Simulation summary

Within r2SCAN+rVV10, rhombohedral Cs₂LiErBr₆ in R3̄m is found to have an electron mass m* in the basal (ab) plane of 1.5 m_0 and an electron effective mass along [001] of 5.3 m_0. monoclinic (H₃O)₂SO₄·6H₂O in Cc was studied in r2SCAN+rVV10, where its effective electron mass at 2° to the ab-plane normal equals 0.56 m_0 and its electron mass transverse to that direction equals 0.55 m_0. Within r2SCAN+U, tetragonal MgFe(SeO₄)₂ in I4̄m2 is found to have an electron mass m* in the basal (ab) plane of 0.52 m_0 and an electron effective mass along [001] of 0.35 m_0. monoclinic Ga₄SnO₈ in C2/m was studied in r2SCAN, where its me*[010] equals 0.27 m_0, its me* (8° from [001]) equals 0.28 m_0 and its mn* at 8° to the bc-plane normal equals 0.31 m_0. Within r2SCAN+U, GeVMoO6 in Pc is found to have a me*[010] of 2.1 m_0, an effective electron mass at 4° to the a direction of 4.8 m_0 and an effective electron mass at 4° to the ab-plane normal of 9.1 m_0. Within r2SCAN+rVV10, monoclinic RbTlO in C2/m is found to have an electron m* at 9° relative to [101̄] of 0.34 m_0, an effective electron mass at 30° to the ab-plane normal of 0.46 m_0 and a me*[010] of 0.48 m_0. orthorhombic Rb₃CuGe₄ in Pmmn was studied in r2SCAN, where its electron effective mass along [001] equals 0.30 m_0, its a-axis electron effective mass equals 0.82 m_0 and its me*[010] equals 0.86 m_0. Within r2SCAN+rVV10, triclinic AuAlTe₂ in P1̄ is found to have a conduction-band effective mass 8° off the ac-plane normal of 0.23 m_0, a me* (11° from [001]) of 0.56 m_0 and a mn* at 8° to the bc-plane normal of 0.63 m_0. Within r2SCAN, rhombohedral Ca₃Lu₄O₉ in R3 is found to have an electron mass m* in the basal (ab) plane of 0.46 m_0 and an electron effective mass along [001] of 0.41 m_0. Pb(PF6)2 in P-4m2 was studied in r2SCAN+rVV10, where its electron mass m* in the basal (ab) plane equals 0.97 m_0 and its electron effective mass along [001] equals 13 m_0. BiScO4 in P2/c was studied in r2SCAN, where its me*[010] equals 0.36 m_0, its mn* at 18° to the bc-plane normal equals 0.37 m_0 and its me* (18° from [001]) equals 0.77 m_0. Within r2SCAN+rVV10, orthorhombic BaLaAgTe₂Se in Cmcm is found to have an a-axis electron effective mass of 0.42 m_0, a me*[010] of 0.69 m_0 and an electron effective mass along [001] of 0.91 m_0. monoclinic Ca₂NpVO₆ in P2₁/c was studied in r2SCAN, where its me* (7° from [001]) equals 1.6 m_0, its me*[010] equals 3.2 m_0 and its mn* at 7° to the bc-plane normal equals 4.2 m_0. triclinic C₃₆H₁₂F₄N₄ in P1̄ was studied in r2SCAN+rVV10, where its a-axis electron effective mass equals 0.89 m_0 and its effective electron mass at 3° to the ab-plane normal equals 17 m_0. trigonal AcCuSbH in P3m1 was studied in r2SCAN, where its electron mass m* in the basal (ab) plane equals 0.16 m_0 and its electron effective mass along [001] equals 0.60 m_0. NdSmCl3 in C2/m was studied in r2SCAN+rVV10, where its me*[010] equals 1.0 m_0, its me* (13° from [001]) equals 1.7 m_0 and its mn* at 13° to the bc-plane normal equals 6.6 m_0. Within r2SCAN+rVV10, trigonal KInGa₂Cl₈ in P3̄m1 is found to have an electron mass m* in the basal (ab) plane of 0.44 m_0 and an electron effective mass along [001] of 3.8 m_0. Within r2SCAN, trigonal TlGaSiF₆ in P3m1 is found to have an electron mass m* in the basal (ab) plane of 2.4 m_0 and an electron effective mass along [001] of 1.3 m_0. Within r2SCAN+rVV10, monoclinic C₁₉H₁₄Cl₂O₃ in P2₁ is found to have a me*[010] of 2.7 m_0 and an a-axis electron effective mass of 9.8 m_0. Within r2SCAN, monoclinic Li₂CuH₃ in C2/c is found to have an effective electron mass at 21° to the a direction of 0.14 m_0, an electron m* at 2° relative to [101] of 0.62 m_0 and a me*[010] of 1.2 m_0. Within r2SCAN, K2InSi4O10(OH) in P21/m is found to have a me*[010] of 0.49 m_0, an electron m* at 8° relative to [101̄] of 0.51 m_0 and an electron m* at 9° relative to [101] of 0.53 m_0. Within r2SCAN, triclinic K₂(NO₂)(NO₃) in P1 is found to have a conduction-band effective mass along the bc-plane normal of 4.3 m_0, a me* (18° from [001]) of 6.2 m_0 and a conduction-band effective mass 18° off the ac-plane normal of 36 m_0. trigonal BiPaMoO₆ in P3̄1c was studied in r2SCAN, where its electron mass m* in the basal (ab) plane equals 5.2 m_0 and its electron effective mass along [001] equals 12 m_0. Within r2SCAN+rVV10, rhombohedral Na₂OsCl₆ in R3̄ is found to have an electron mass m* in the basal (ab) plane of 17 m_0 and an electron effective mass along [001] of 14 m_0. rhombohedral Cs₂Ti(BO₃)₂ in R3̄m was studied in r2SCAN, where its electron mass m* in the basal (ab) plane equals 1.3 m_0 and its electron effective mass along [001] equals 21 m_0. Within r2SCAN, AgReO4 in I41/a is found to have an electron mass m* in the basal (ab) plane of 1.1 m_0 and an electron effective mass along [001] of 2.0 m_0. rhombohedral CaGeF in R3̄m was studied in r2SCAN, where its electron mass m* in the basal (ab) plane equals 0.22 m_0 and its electron effective mass along [001] equals 2.9 m_0. Within r2SCAN+U, BeMnSi2O6 in C2/c is found to have a me*[010] of 0.50 m_0, an effective electron mass at 5° to the ab-plane normal of 0.52 m_0 and an effective electron mass at 5° to the a direction of 0.56 m_0. triclinic Li₂SrNpBr₈ in P1̄ was studied in r2SCAN+rVV10, where its effective electron mass at 6° to the ab-plane normal equals 9.0 m_0 and its electron m* at 12° relative to [11̄0] equals 17 m_0. Within r2SCAN+rVV10, tetragonal Pb₄MnS₅ in I4 is found to have an electron mass m* in the basal (ab) plane of 0.32 m_0 and an electron effective mass along [001] of 0.25 m_0. monoclinic K₂PbMgO₄ in P2/m was studied in r2SCAN, where its effective electron mass at 7° to the a direction equals 0.32 m_0, its me*[010] equals 0.38 m_0 and its effective electron mass at 7° to the ab-plane normal equals 0.54 m_0. AgMg2GaSe4 in I-42m was studied in r2SCAN+rVV10, where its electron mass m* in the basal (ab) plane equals 0.18 m_0 and its electron effective mass along [001] equals 0.19 m_0.